HSE06 predicts that the (001) Ba₄PbAt₄ surface (#12) (film 10.6 angstroms in thickness) has a mean distance to the nearest neighbour of 3.485 Å, a distance between the film's outermost nuclei of 8.847 Å and a shortest distance between two atoms of 3.333 Å.

PBEsol gives the (101) Au₅Zn₄Ge surface (#123) (film 6.3 angstroms in thickness) a mean distance to the nearest neighbour of 2.587 Å, a distance between the film's outermost nuclei of 7.622 Å and a shortest distance between two atoms of 2.552 Å.

r2SCAN predicts that the (110) surface of Ru4RhPt3 (P4mm) (3.8 Å film) has a mean distance to the nearest neighbour of 2.509 Å, a distance between the film's outermost nuclei of 1.998 Å and a shortest distance between two atoms of 2.391 Å.

r2SCAN gives the (110) surface of Au5Zn4Al (P4/mmm) (8.9 Å film) a mean distance to the nearest neighbour of 2.690 Å, a distance between the film's outermost nuclei of 7.180 Å and a shortest distance between two atoms of 2.658 Å.

r2SCAN gives the (100) SrAgAl₂Si surface (#44) (film 6.3 angstroms in thickness) a mean distance to the nearest neighbour of 2.697 Å, a distance between the film's outermost nuclei of 4.508 Å and a shortest distance between two atoms of 2.493 Å.

r2SCAN gives the (110) B20 PdAl surface (film 13.7 angstroms in thickness) a mean distance to the nearest neighbour of 2.533 Å, a distance between the film's outermost nuclei of 12.99 Å and a shortest distance between two atoms of 2.493 Å.

HSE06 gives the (010) surface of Ti2N2O (Cmc21) (9.0 Å film) a mean distance to the nearest neighbour of 1.804 Å, a distance between the film's outermost nuclei of 8.756 Å and a shortest distance between two atoms of 1.733 Å.

r2SCAN gives the (001) RhSb surface (#62) (film 12.6 angstroms in thickness) a mean distance to the nearest neighbour of 2.597 Å, a distance between the film's outermost nuclei of 11.79 Å and a shortest distance between two atoms of 2.555 Å.

r2SCAN predicts that the (110) Pt₄Ni₅ surface (#12) (film 10.0 angstroms in thickness) has a mean distance to the nearest neighbour of 2.529 Å, a distance between the film's outermost nuclei of 8.893 Å and a shortest distance between two atoms of 2.446 Å.

PBEsol predicts that the (100) Cu₂In₂Sb surface (#12) (film 12.9 angstroms in thickness) has a mean distance to the nearest neighbour of 2.626 Å, a distance between the film's outermost nuclei of 11.39 Å and a shortest distance between two atoms of 2.361 Å.

r2SCAN predicts that the (100) LaPdGe₂Si surface (#107) (film 8.9 angstroms in thickness) has a mean distance to the nearest neighbour of 2.599 Å, a distance between the film's outermost nuclei of 6.911 Å and a shortest distance between two atoms of 2.379 Å.

r2SCAN predicts that the (010) surface of Ba2Ag2Sn (C2/c) (6.3 Å film) has a mean distance to the nearest neighbour of 2.993 Å, a distance between the film's outermost nuclei of 5.419 Å and a shortest distance between two atoms of 2.713 Å.

r2SCAN predicts that the (110) NbMo surface (#227) (film 9.0 angstroms in thickness) has a mean distance to the nearest neighbour of 2.682 Å, a distance between the film's outermost nuclei of 6.846 Å and a shortest distance between two atoms of 2.642 Å.

HSE06 gives the (110) surface of ZrTiO₄ (zirconium titanate) (#109) (film 7.1 angstroms in thickness) a mean distance to the nearest neighbour of 1.902 Å, a distance between the film's outermost nuclei of 6.616 Å and a shortest distance between two atoms of 1.791 Å.

r2SCAN predicts that the (100) Ca₂Ag₃In₂ surface (#12) (film 5.1 angstroms in thickness) has a mean distance to the nearest neighbour of 2.911 Å, a distance between the film's outermost nuclei of 3.240 Å and a shortest distance between two atoms of 2.755 Å.

r2SCAN predicts that the (110) RuCuGa₂ surface (#123) (film 6.6 angstroms in thickness) has a mean distance to the nearest neighbour of 2.570 Å, a distance between the film's outermost nuclei of 4.585 Å and a shortest distance between two atoms of 2.512 Å.